S on O's site near the interface of amorphous HfO2 on monolayer WS2, 6.0 Å into the amorphous HfO2 from interface 1, at a site bonded to 3 Hf
functional: r2SCAN+rVV10
remark: one site in one model; the same calculation in HSE06 missed its lab check
trap energy above the valence band of 1L WS2, +2/0 transition: 0.28 eV